Ga5Mn2 (P4/mbm) by the RPA on formation and cohesion (on r2SCAN's orbitals) (remark: from α-Mn) → RPA energy of formation ΔEf -0.143 eV atom⁻¹